Q: What does transition-state theory on optB88-vdW//r2SCAN+rVV10 give for CF3COOH adsorbed on amorphous Si3N4 with 4.3 NH2 and 4.3 NH per nm² (1.16 nm² cell, gas at 10 Pa) (remark: not checked against measurements; one patch of a glass that a learned potential made; the slab has a lower form)?
A: The log10 of the equilibrium fractional coverage by the intact molecule, ignoring reactions (250 °C) is -4.2.

Task: estimate the transition-state theory on HSE06-D3(BJ)//r2SCAN+rVV10 result for MoOF4 adsorbed on a full inhibitor layer of acetic acid (bound by AcOH + OH* → C2H3O2* + H2O; 3.4 per nm²) on non-crystalline SiO2 with 4.1 surface OH groups per square nanometer (10 Pa gas pressure, 1.45 nm² cell) (remark: not checked against measurements; one patch of a glass that a learned potential made; the slab has a lower form; with estimated vibrations).
Answer: log10 of the equilibrium fractional coverage by the intact molecule, ignoring reactions (400 °C) -6.3

Task: estimate the transition-state theory on optB88-vdW//r2SCAN+rVV10 result for tetrakis(ethylmethylamido)hafnium adsorbed on a full inhibitor layer of ethanol (bound by EtOH → C2H5O* + ½ H2; 6.7 per nm²) on bare W(110) surface (10 Pa gas pressure, 1.48 nm² cell) (remark: not checked against measurements; with estimated vibrations).
Answer: log10 of the equilibrium fractional coverage by the intact molecule, ignoring reactions (250 °C) -7.8

Task: estimate the transition-state theory on rev-vdW-DF2//r2SCAN+rVV10 result for bis(ethylcyclopentadienyl)ruthenium adsorbed on a full inhibitor layer of pivalic acid (bound by tBuCOOH → C5H9O2* + ½ H2; 3.8 per nm²), less one molecule per cell, on bare Ru(0001) surface (10 Pa gas pressure, 1.57 nm² cell) (remark: not checked against measurements; the inhibitors move aside, over an unknown barrier; with estimated vibrations).
Answer: log10 of the equilibrium fractional coverage by the intact molecule, ignoring reactions (250 °C) -10.3